Computed values

bare α-Al2O3(1-102), ordered monolayer of the sulfonic acid C6H6O3S (R-SO3H → RSO3* + H*, R = phenyl, H* on a surface anion), 2.74 molecules per nm², 2 per cell by rev-vdW-DF2 (remark: this kind of calculation missed its lab check; such tilts were far too large) → average tail tilt angle from the surface normal 56 degrees
ordered Mg0.125Zn0.875Se (F-43m), Sb substitutional on Se (Sb_Se), ordered-alloy host, Wyckoff position 16e, coordinated by 4 Zn atoms (mean bond length 2.47 Å) by r²SCAN (remark: the spin is unsure) → unpaired electron count at charge +1 2, unpaired electron count at charge 0 1, unpaired electron count at charge -1 0.0, μ_Sb in the PAW sphere at defect charge state q = +1 0.44 μB
β-Si3N4 (P6_3/m), C-Ge pair (C_N–Ge_Si), lowest-energy configuration for each charge state by r²SCAN (remark: its two charges lie on unlike sites or axes; not checked against measurements) → (0/1-) level relative to the valence band maximum 1.50 eV, d(E_T − E_V)/dp, 0/-1 level -1 meV/GPa, d[E_C − ε(0/-1)]/dP 16 meV/GPa
monoclinic ZrO2 (P2_1/c), Ru substitutional on Zr (Ru_Zr), charge 0, spin 1, about C1 symmetry, nucleus: O with 1 Ru at 2.02 Å and 2 Zr at 2.12 to 2.18 Å, 2.02 Å from the atom with the most spin by HSE06 → principal component of A(¹⁷O) with the smallest absolute value 2.72 MHz, principal component of A(¹⁷O) with the second-largest magnitude 5.68 MHz, ¹⁷O A-tensor eigenvalue of largest magnitude -12.3 MHz, A_iso^core(¹⁷O) 2.99 MHz
the gas-phase dissociation SnCl3(hfac)⁺ → SnCl3⁺ + hfac, hfac: hexafluoroacetylacetonato by ωB97M-V//ωB97X-D3(BJ) (remark: not checked against measurements) → D(0 K) 1.80 eV
TiN (Fm-3m), Sn substitutional on N (Sn_N) by optB86b-vdW on r2SCAN geometries (remark: not checked against measurements) → heat of solution of tin (references: bulk Sn, N2) 11.27 eV
extra Au atom in fluorosilicate glass (SiOF) with 7% F, lowest-energy site per supercell, averaged over supercells by r²SCAN (remark: not checked against measurements; the glass is a bond-switching model; inside a band) → (2+/1+) level relative to the valence band maximum -0.88 eV
a 3-atom Re cluster on bare Ge(100), with buckled dimers (p(2×2)), lowest form found, including any reaction with the surface by rev-vdW-DF2 (remark: the same calculation in r2SCAN+rVV10 missed its lab check; an atom lies within the surface; may include a change of the surface itself; the lowest form lies wholly beneath the top layer; it reacts with the surface, and a lower structure may well be missing) → per-atom dissociation energy of the supported cluster into isolated adatoms 0.31 eV
the aqueous cleavage of the Si-N bond of SiF3-NHSiH3 (a cluster model of silicon nitride) by water, 6 further explicit waters, in pure water, associative path by PBE0-D3(BJ)/SMD//B3LYP-D4 (remark: this method missed its lab check; in ωB97M-V/SMD it lies below a neighboring minimum, so is no barrier from that side; the vibrations don't confirm a saddle) → G(TS1) − G(separated reactants) for Si–O bond formation with H transfer at 25 °C 25.6 kJ/mol
gaseous IrH(CH3)Cp by ωB97X-D3(BJ) → dipole moment 3.08 D
amorphous Al2O3 capped with amorphous HfO2, Hf atom (bonded to 6 O at 2.05 to 2.26 Å; 2.6 Å from the defect's centre; 3.4 Å into the amorphous HfO2 from the interface) at an O vacancy (charge 0; 5.1 Å into the amorphous HfO2 from the interface) in a stack by r2SCAN ΔSCF on HSE06 geometries (remark: atoms' shifts narrowly missed their lab check; one small model of the interface; the frozen core made Hf's shifts 21% too large in test molecules) → Hf 4f chemical shift relative to the same atom in the absence of the defect -0.68 eV
Mo (Im-3m), interstitial-substitutional H-S pair (S on the Mo site), 108-site cell, 2.18 Å separation, no common host neighbours, H with 3 Mo neighbours by r²SCAN → V_rel(pair) − ΣV_rel(isolated defects) 2.3 Å³, maximum displacement d_max of the host atoms 0.09 Å, QTAIM atomic charge q(H) -0.42 e, nearest H–Mo separation 1.84 Å, QTAIM atomic charge q(S) -1.00 e, nearest S–Mo separation 2.40 Å